optB88-vdW//rev-vdW-DF2 run on SiHCH₂CHCH₂* → CH₂CHCH₂* + SiH* over Ni-terminated δ-Ni₂Si (100) (b < a < c) (remark: the same calculation in rev-vdW-DF2 missed its lab check) finished: ETS − EIS, with the adsorbed reactant as initial state = 0.70 eV
rev-vdW-DF2 run on CH₃C(C)NC* → CH₂C(C)NC* + H* on Co/Si-terminated CoSi(100) (remark: this method missed its lab check) finished: ETS − EIS, with the adsorbed reactant as initial state = 0.68 eV
rev-vdW-DF2 run on OSiO(a) → SiO(a) + O(a) on the Al-terminated (100) face of RuAl (remark: this method missed its lab check) finished: ETS − EIS, with the adsorbed reactant as initial state = 1.37 eV
RPBE//rev-vdW-DF2 run on reaction Mo(N(CH3)2)2N* → Mo(N(CH3)2)N* + N(CH3)2* on Mo/N-terminated β-Mo2N(001) finished: ETS − EIS, with the adsorbed reactant as initial state = 1.74 eV
rev-vdW-DF2 run on the reaction N2H4* → 2 NH2* on Mo(110) precovered with 6.2 Br per nm², 1.12 nm² cell (remark: this method missed its lab check on clean surfaces' barriers) finished: ETS − EIS, with the adsorbed reactant as initial state = 0.53 eV, reverse barrier referenced to the products adsorbed separately = 3.11 eV, ETS(covered) − ETS(clean), both relative to the gas phase = 0.48 eV
RPBE//rev-vdW-DF2 run on decomposition of adsorbed BH₂OH to adsorbed BH₂ and adsorbed OH on the W(110) surface finished: ETS − EIS, with the adsorbed reactant as initial state = 0.72 eV, apparent activation barrier, referenced to the gas-phase reactant = -0.94 eV
rev-vdW-DF2 run on the reaction cyclo[C(CH2CH3)(SiH3)CHCHCHCH]* → (EtCp)* + SiH3* on Ni/Si-terminated NiSi(111) (remark: this method missed its lab check; a much lower path may exist; only an estimate, as no saddle converged) finished: ETS − EIS, with the adsorbed reactant as initial state = 1.52 eV, apparent activation barrier, referenced to the gas-phase reactant = -0.23 eV
optB88-vdW//rev-vdW-DF2 run on decomposition of surface-bound SiH(CH₃)₂ to surface-bound Si(CH₃)₂ and hydrogen adatom on Ru(0001) (remark: the same calculation in rev-vdW-DF2 missed its lab check) finished: ETS − EIS, with the adsorbed reactant as initial state = 0.06 eV
optB88-vdW//rev-vdW-DF2 run on decomposition of adsorbed cyclo[C(CH₂CH₃)(SiH₃)CHCHCHCH] to surface-bound ethylcyclopentadienyl and SiH₃ on the silicon-terminated (011) face of IrSi (lattice constants b < a < c) (remark: the same calculation in rev-vdW-DF2 missed its lab check; a much lower path may exist; it probably has a faster way to split; further bonds break past the saddle) finished: ETS − EIS, with the adsorbed reactant as initial state = 1.29 eV, apparent activation barrier, referenced to the gas-phase reactant = -0.38 eV
rev-vdW-DF2 run on MoOI(a) → MoI(a) + O(a) on the Si-terminated (110) face of Mo₃Si (remark: this method missed its lab check) finished: ETS − EIS, with the adsorbed reactant as initial state = 1.02 eV
rev-vdW-DF2 run on C₂H₂(ads) → CHC(ads) + H(ads) on Si-terminated RhSi(011) (MnP type, axes b < a < c) (remark: this method missed its lab check) finished: ETS − EIS, with the adsorbed reactant as initial state = 1.28 eV, apparent activation barrier, referenced to the gas-phase reactant = -0.91 eV
optB88-vdW//rev-vdW-DF2 run on reaction Cu(dmap)2* → Cu(dmap)* + dmap* on Al-terminated θ-CuAl2(001) precovered with 1.1 dmap per nm², 1.83 nm² cell, dmap: 1-dimethylamino-2-propoxide (remark: the same calculation in rev-vdW-DF2 missed its lab check on clean surfaces' barriers; the surface itself rearranges) finished: ETS − EIS, with the adsorbed reactant as initial state = 0.20 eV, apparent activation barrier, referenced to the gas-phase reactant = -4.47 eV
r2SCAN+rVV10//rev-vdW-DF2 run on decomposition of surface-bound CH₃C(CH)O to surface-bound CH₃C(C)O and hydrogen adatom on Ni(111) (remark: the same calculation in rev-vdW-DF2 missed its lab check) finished: ETS − EIS, with the adsorbed reactant as initial state = 0.72 eV
RPBE//rev-vdW-DF2 run on TiI₂(a) → TiI(a) + I(a) on the Al-terminated (110) face of Al₃Ti (remark: the program warned about an electronic state) finished: ETS − EIS, with the adsorbed reactant as initial state = 0.60 eV
RPBE//rev-vdW-DF2 run on O₂* → 2 O* on Al/Sc-terminated Al₃Sc(111) (remark: it probably has a faster way to split) finished: ETS − EIS, with the adsorbed reactant as initial state = 0.01 eV, apparent activation barrier, referenced to the gas-phase reactant = -2.85 eV
optB88-vdW//rev-vdW-DF2 run on decomposition of surface-bound CH₃CHC(O)CHCCC to surface-bound CH₂CHC(O)CHCCC and hydrogen adatom on Ir(211) (remark: the same calculation in rev-vdW-DF2 missed its lab check) finished: ETS − EIS, with the adsorbed reactant as initial state = 0.63 eV
optB88-vdW//rev-vdW-DF2 run on the reaction NH2* → NH* + H* on Al-terminated Al3Ta(110) (remark: the same calculation in rev-vdW-DF2 missed its lab check) finished: ETS − EIS, with the adsorbed reactant as initial state = 1.48 eV
RPBE//rev-vdW-DF2 run on the reaction SiBr3Cl* → SiBr3* + Cl* on Si-terminated C49-TiSi2(021) (axes a < c < b) (remark: the reactant is unbound in this method, so this means little) finished: ETS − EIS, with the adsorbed reactant as initial state = 0.89 eV
rev-vdW-DF2 run on dissociation of adsorbed SiF₃I into adsorbed SiF₃ and I on Mo/Si-terminated tetragonal MoSi₂(110) (remark: this method missed its lab check; DFT didn't follow the whole path) finished: ETS − EIS, with the adsorbed reactant as initial state = 0.13 eV, apparent activation barrier, referenced to the gas-phase reactant = -0.66 eV
r2SCAN+rVV10//rev-vdW-DF2 run on Cl–H bond scission of HCl* to Cl* + H* over the Al/Co termination of CoAl(110) (remark: the same calculation in rev-vdW-DF2 missed its lab check; the saddle is mainly another motion than the bond's breaking; the slab's lower magnetic state isn't used; the top lies below the separated reactants or products) finished: ETS − EIS, with the adsorbed reactant as initial state = -0.07 eV, apparent activation barrier, referenced to the gas-phase reactant = -0.33 eV
RPBE//rev-vdW-DF2 run on the reaction Al(N(CH3)2)(CH3)2* → Al(CH3)2* + N(CH3)2* on Al-terminated γ-TiAl(110) (remark: further bonds break past the saddle) finished: ETS − EIS, with the adsorbed reactant as initial state = 0.61 eV, apparent activation barrier, referenced to the gas-phase reactant = 0.02 eV
rev-vdW-DF2 run on decomposition of adsorbed CH₃NH to adsorbed CH₃ and adsorbed NH on Al/Ir-terminated IrAl(110) (remark: this method missed its lab check; a lower path, on which other bonds change too, may exist) finished: ETS − EIS, with the adsorbed reactant as initial state = 1.99 eV
rev-vdW-DF2 run on the reaction Rh(Me-amd)(CO)2* → Rh(CO)2* + Me-amd* on Al/Rh-terminated RhAl(110), Me-amd: N,N'-dimethylacetamidinate (remark: this method missed its lab check) finished: ETS − EIS, with the adsorbed reactant as initial state = 0.07 eV, apparent activation barrier, referenced to the gas-phase reactant = -2.95 eV
RPBE//rev-vdW-DF2 run on SiH₂(a) → SiH(a) + H(a) on the Si-terminated (101̄2) face of NbSi₂ finished: ETS − EIS, with the adsorbed reactant as initial state = 0.08 eV
optB88-vdW//rev-vdW-DF2 run on cleavage of chain-like *C6 into *CCCC and *C2 on the (111) facet of Rh, chain-C6: a chain of bare carbon atoms (remark: the same calculation in rev-vdW-DF2 missed its lab check) finished: ETS − EIS, with the adsorbed reactant as initial state = 1.74 eV
RPBE//rev-vdW-DF2 run on Hf(NH)Cl* → Hf(NH)* + Cl* on Hf/N-terminated HfN(100) (remark: the program warned about an electronic state) finished: ETS − EIS, with the adsorbed reactant as initial state = 0.99 eV
rev-vdW-DF2 run on reaction CO* → C* + O* on Si-terminated TaSi₂(101̄2) (remark: this method missed its lab check) finished: ETS − EIS, with the adsorbed reactant as initial state = 1.03 eV, apparent activation barrier, referenced to the gas-phase reactant = -0.40 eV
r2SCAN+rVV10//rev-vdW-DF2 run on the reaction CH3CCH* → CH3CC* + H* on Si-terminated PtSi(011) (axes b < a < c) (remark: the same calculation in rev-vdW-DF2 missed its lab check) finished: ETS − EIS, with the adsorbed reactant as initial state = 2.13 eV, apparent activation barrier, referenced to the gas-phase reactant = -0.41 eV
RPBE//rev-vdW-DF2 run on dissociation of adsorbed Co(CH₃NC(CH₃)NCH₂) into Co* and CH₃NC(CH₃)NCH₂* on Co(0001) finished: ETS − EIS, with the adsorbed reactant as initial state = 0.88 eV
rev-vdW-DF2 run on COH* → CO* + H* on Al/Ni-terminated NiAl(110) (remark: this method missed its lab check) finished: ETS − EIS, with the adsorbed reactant as initial state = 0.96 eV
optB88-vdW//rev-vdW-DF2 run on SiF₃I(a) → SiF₂I(a) + F(a) on the Si-terminated (111) face of NiSi₂ (remark: the same calculation in rev-vdW-DF2 missed its lab check; the path may rise further; only an estimate, as no saddle converged) finished: ETS − EIS, with the adsorbed reactant as initial state = 0.44 eV, apparent activation barrier, referenced to the gas-phase reactant = 0.01 eV
RPBE//rev-vdW-DF2 run on reaction H2* → 2 H* on Si-terminated ZrSi2(021) (axes c < a < b) finished: ETS − EIS, with the adsorbed reactant as initial state = 0.36 eV, apparent activation barrier, referenced to the gas-phase reactant = 0.43 eV